## karrooite (MgTi$_{2}$O$_{5}$), (001)-oriented surface, 15.2 Å thin film
DFT-PBE results
calculated direct band gap: 2.551 eV
measured: bulk MgTi2O5 (Cmcm): band gap = 3.6 eV (298 K)

## matlockite-type BiOI, sheet, 2 ML
optB88-vdW results
electron affinity: 4.94 eV